hydroxyl-covered m-HfO2(-111) with terminal OH at 2.3/nm², bridging OH at 2.3/nm² and H2O at 2.3/nm², N atom (in C6H18N3Sn; bonded to 2 C and Sn, and to Hf of the surface) of the adsorbed product of the step O-H* + Sn(NMe2)4 → O-Sn(NMe2)3* + HNMe2, adsorption density 0.76 nm⁻²
functional: PBEsol ΔSCF on r2SCAN+rVV10 geometries
remark: its lab check passed, but had no case like this; the product may have lower forms
core-level N 1s binding energy (from the vacuum level of the adsorbate-free surface, calibrated to one measured line): 403.17 eV

bare tetragonal SrTiO3(001), SrO-ended, ordered monolayer of the phosphonic acid C10H6F17O3P (R-PO(OH)2 → RPO3H* + H*, R = 1H,1H,2H,2H-perfluorodecyl, H* on a surface anion), 1.65 molecules per nm², 1 per cell
functional: BEEF-vdW on rev-vdW-DF2 geometries
remark: not checked against measurements; protons moved, so the layer isn't quite the equation's product
reaction energy per molecule (from the uncoated surface and the gas, negative if favourable): -3.85 eV

nitrogen vacancy (V_N) in the vicinity of the Al2O3/Al0.25Ga0.75N(0001) interface, Al2O3/Al0.25Ga0.75N interface 1, gallium-polar (0001) orientation of the Al0.25Ga0.75N, 4.0 Å into the Al0.25Ga0.75N
functional: HSE
remark: one site in one model; this method missed its lab check
transition level above valence band of Al0.25Ga0.75N (+3/+1): 0.61 eV
transition level above valence band of Al0.25Ga0.75N (+1/0): 3.32 eV
transition level above valence band of Al0.25Ga0.75N (0/-1): 3.56 eV

OSG (SiCOH) with one methyl group per Si atom (modeled as Si22C22O33H66), reaction Si-CH3 + CH3OH → Si-OCH3 + CH4 of one molecule with one Si-CH3 bond, for one 1.85 Å Si–C bond selected for low product energy, attacked Si coordinated by 3 O and 1 C, leaving C by 3 H and 1 Si, at 111°, 111° and 112° to the breaking bond
functional: r2SCAN+rVV10
remark: this method missed its lab check on reaction energies; the glass is a bond-switching model
reaction energy (from the free gas and the empty glass, with the by-product removed to the gas, negative if favourable): -1.40 eV

gas-phase ligand exchange TaH3Cp2 + SiH2Cl2 → TaH2Cp2Cl + SiH3Cl
functional: ωB97X-D3(BJ)
Ta-Cl distance (new bond in the first product): 2.49 Å
Ta-Cl Mayer bond order (new bond in the first product): 0.84
Hirshfeld charge on the Ta in the first product: 0.35 e
Si-H distance (new bond in the second product): 1.48 Å
Si-H Mayer bond order (new bond in the second product): 0.95
Hirshfeld charge on the Si in the second product: 0.34 e

gaseous GaBr3(C2H4), name: tribromo(ethylene)gallium
functional: G0W0@ωB97X-D3(BJ)//ωB97X-D3(BJ)
remark: not checked against measurements
binding energy of occupied level 14 (counted from the highest, with levels of like energy grouped): 27.6 eV

a-Ga-Zn-O (cation ratio Ga:Zn = 2:1), O atom (neighbours Ga at 1.82 Å (which has 4 O), Ga at 1.83 Å (4 O), Zn at 2.03 Å (4 O)), defect-free, melt-quenched sample 3, broadened by 1 eV, energy scale aligned to the experimental peak of ZnO
functional: r2SCAN with a full core hole
remark: such values missed their lab check; a learned potential made the glass
onset of the O K-edge absorption (where the cross-section reaches 0.25 Mb): 532.52 eV
centroid of the O K-edge absorption (over 528 to 548 eV): 538.79 eV
peak energy of the O K-edge absorption (1st of 4 peaks): 533.9 eV
peak energy of the O K-edge absorption (2nd of 4 peaks): 536.0 eV
peak energy of the O K-edge absorption (3rd of 4 peaks): 539.7 eV
peak energy of the O K-edge absorption (4th of 4 peaks): 544.7 eV

interstitial B in the Rh(100) subsurface, 1.7 B atoms/nm², lowest-energy site 2.15–4.3 Å below the surface
functional: rev-vdW-DF2
height of B above the clean surface's top atoms: -3.67 Å
distance from B to the nearest Rh: 2.03 Å
Bader charge of B: 0.31 e

dried amorphous SiO2, with strained, exposed Si and 1.4 free OH per nm², Si atom (bonded to 4 O) of intact adsorbed Si(OEt)4, coverage 0.69 per nm²
functional: r2SCAN on r2SCAN+rVV10 geometries
remark: one small patch, and a learned potential made the glass; the surface is metastable, as it has a lower form; at best metastable, as a reacted form is lower
Bader charge of Si (ground state): 3.19 e
Bader charge of Si (with the core hole, counting its charge): 3.40 e
adsorbate's gain of Bader electrons with the core hole (which overstates the charge transfer): 0.09

single Rh impurity atom in H-free SiOC glass with 9% C, charge q = -1, EF − E_VBM = Eg/2, mean of the per-cell minimum-energy sites
functional: DD-PBE0 on r2SCAN geometries
remark: not checked against measurements; the glass is a bond-switching model
solution energy (against a free Rh atom): -0.86 eV

unsupported ultrathin film of rutile-phase TiO2 (P42/mnm) consisting of 6 cation planes parallel to (110), 2×1 cell, bare, 1 Al_Ti + 1 H_i per 38 Å² cell, dopants in the middle layers
functional: one-shot HSE06 on r2SCAN+rVV10 orbitals and geometries
remark: not checked against measurements
solution energy (taking up corundum and H2O and giving off rutile TiO2): 0.204 eV per Al

CH2CH(CH)O* → CHCH(CH)O* + H* on Ir(100)
functional: harmonic transition-state theory on optB88-vdW//rev-vdW-DF2
remark: the same calculation in rev-vdW-DF2 missed its lab check on barriers
log10 of the forward rate constant in s⁻¹ (200 °C): 6.5
log10 of the forward rate constant in s⁻¹ (300 °C): 7.7
log10 of the forward rate constant in s⁻¹ (400 °C): 8.6
log10 of the backward rate constant in s⁻¹ (300 °C, per site at unit coverages): 6.5